{"compound": "monoclinic Ge2Se3Cl2", "space_group": "Cm, #8", "method": "DFT-r2SCAN", "ρ_calc [g cm⁻³]": 3.61, "ΔE vs. competing phases [meV atom⁻¹]": 19, "cohesive energy E_c [eV per atom]": 3.14}